a Si dangling bond (backed by two Si and one O) near the interface of HfO2 on Si(001), 0.5 Å into the Si from interface 1, the upper (001) face of Si against HfO2 | HSE06 hybrid DFT (remark: one site in one model) | net spin magnetic moment in charge state +1: 0.00 μ_B | minimum bond length at the Si atom (Si–O bond), charge state +1: 1.616 angstrom | IAO partial charge on Si (charge state +1): 0.83 e
substitutional In on the B site next to V_N in suspended monolayer h-BN | HSE06 hybrid DFT (remark: such sites, shapes and spins missed their lab check) | net spin magnetic moment (q = +1): 0.0 μ_B | shortest In–N interatomic distance at charge +1: 1.98 angstrom | atomic charge of In by Bader partitioning, total charge +1: 1.09 e | net spin magnetic moment (q = 0): 1 μ_B | shortest In–N interatomic distance at charge 0: 2.07 angstrom | atomic charge of In by Bader partitioning, total charge 0: 1.00 e
Si on C's site near the interface of SiO2 on 4H-SiC(1-100), 0.2 Å into the amorphous SiO2 from interface 1, at a site bonded to 1 O + 3 Si | HSE06 hybrid DFT (remark: one site in one model) | net spin magnetic moment in charge state +1: 1 μ_B | minimum bond length at the Si atom (Si–O bond), charge state +1: 1.616 angstrom | IAO partial charge on Si (charge state +1): 0.54 e | highest Hirshfeld atomic spin density, on Si, q = +1: 0.28 μ_B
an O vacancy near the interface of amorphous Al2O3 on amorphous SiO2, 4.7 Å into the amorphous SiO2 from interface 1, at a site bonded to 2 Si | HSE06 hybrid DFT (remark: one site in one model) | net spin magnetic moment in charge state +1: 1 μ_B | minimum Si–Si distance across the vacancy (q = +1): 3.07 angstrom | highest Hirshfeld atomic spin density, on Si, q = +1: 0.38 μ_B
one Ne atom on free-standing monolayer 1H-WS2 with one S vacancy in the upper face, at the transition state for passing through | rev-vdW-DF2 on r²SCAN+rVV10 geometries | total magnetic moment: 0.00 μ_B
an O vacancy with 2 N in place of 2 O beside it near the interface of amorphous HfO2 on amorphous In2O3, 2.4 Å into the amorphous In2O3 from interface 1 | HSE06 hybrid DFT (remark: one site in one model) | net spin magnetic moment in charge state +1: 1 μ_B | highest Hirshfeld atomic spin density, on N, q = +1: 0.87 μ_B
O vacancy plus 2 extra H atoms near the interface between (001)-oriented bixbyite In2O3 and an amorphous Al2O3 overlayer, 2.4 Å from interface 1, on the bixbyite In2O3 side | HSE06 hybrid DFT (remark: one site in one model; the passivant doesn't stay bonded at the defect; its depth differs with its charge) | net spin magnetic moment in charge state +4: 0.00 μ_B
V_O + 2 H near the amorphous SiO2/amorphous InGaZnO4 interface, model 2, z = 5.7 Å into amorphous SiO2, with z = 0 at interface 1 | HSE06 hybrid DFT (remark: one site in one model; the passivant doesn't stay bonded at the defect; its depth differs with its charge) | net spin magnetic moment in charge state +4: 0.00 μ_B
oxygen vacancy (V_O) close to the interface between amorphous Al2O3 and amorphous InGa3Zn2O8, z = 5.0 Å into a-InGa3Zn2O8 (z = 0 at interface 2), bonding neighbors: 2 Ga, 2 Zn | HSE06 hybrid DFT (remark: one site in one model) | net spin magnetic moment in charge state 0: 0.00 μ_B | closest Ga···Zn approach across the vacancy at charge state 0: 2.56 angstrom
complex of one oxygen vacancy and 2 hydrogen atoms near the a-Al2O3/a-InGaZnO4 interface, z = 5.1 Å into amorphous Al2O3, with z = 0 at interface 1 | HSE06 hybrid DFT (remark: one site in one model; the passivant doesn't stay bonded at the defect) | net spin magnetic moment in charge state +4: 0.00 μ_B
Si dangling bond (backed by two Si and one O) near the interface of SiO2 on Si(001) under 1.5% biaxial tension, located in Si, interface 2 at a distance of 0.8 Å | HSE06 hybrid DFT (remark: one site in one model) | net spin magnetic moment in charge state 0: 1 μ_B | minimum bond length at the Si atom (Si–O bond), charge state 0: 1.638 angstrom | IAO partial charge on Si (charge state 0): 0.54 e | highest Hirshfeld atomic spin density, on Si, q = 0: 0.54 μ_B
Ga vacancy near the interface of Al2O3 on GaN(0001), 1.6 Å inside GaN from its N-polar (000-1) interface with Al2O3 (interface 2), bonded to 4 N | HSE06 hybrid DFT (remark: one site in one model) | net spin magnetic moment in charge state -2: 1 μ_B | minimum N–N distance across the vacancy (q = -2): 3.42 angstrom | highest Hirshfeld atomic spin density, on N, q = -2: 0.78 μ_B
V_O with added H near the a-HfO2/a-InGaZn4O7 interface, z = 0.1 Å into amorphous InGaZn4O7, with z = 0 at interface 2 | HSE06 hybrid DFT (remark: one site in one model) | net spin magnetic moment in charge state +1: 0.00 μ_B | minimum bond length at the H atom (H–Hf bond), charge state +1: 1.999 angstrom | IAO partial charge on H (charge state +1): -0.39 e
oxygen vacancy (V_O) close to the interface between amorphous Al2O3 and amorphous In3GaZn2O8, 1.4 Å deep in the a-In3GaZn2O8 layer measured from interface 2, bonded to 1 Ga, 2 In and 1 Zn | HSE06 hybrid DFT (remark: one site in one model) | net spin magnetic moment in charge state 0: 0.00 μ_B | closest Ga···Zn approach across the vacancy at charge state 0: 3.03 angstrom
aluminum substituting for indium together with added hydrogen near the amorphous HfO2/amorphous In3GaZn2O8 interface, z = 1.5 Å into amorphous In3GaZn2O8, with z = 0 at interface 1 | HSE06 hybrid DFT (remark: one site in one model; the passivant doesn't stay bonded at the defect) | net spin magnetic moment in charge state +3: 0.00 μ_B
interstitial H near the interface of HfO2/SiO2 on Si(001), 1.6 Å into the amorphous SiO2 from interface 1, the upper (001) face of Si against SiO2, bonded to 1 Si at charge +1, bonded to 1 Si at charge -1 | HSE06 hybrid DFT (remark: one site in one model) | net spin magnetic moment in charge state +1: 0.00 μ_B | minimum bond length at the H atom (H–Si bond), charge state +1: 1.474 angstrom | IAO partial charge on H (charge state +1): -0.14 e